Task: estimate the r2SCAN+rVV10 result for the band of the rock of CH3 bonded to C (mixed with the C-C stretch of CH3 bonded to C; the 2nd highest in wavenumber of 3 such; 3 modes per cell) at the reacting site after the step N-H* + Hf(NEtMe)4 → N-Hf(NEtMe)3* + HNEtMe on (101) surface of α-cristobalite SiO2 with 4.9 NH2 groups per nm² (supercell cross-section 1.6 nm²) (remark: one of several forms of this termination; the product may have lower forms).
Answer: relative contribution of the named vibration to the band 37 %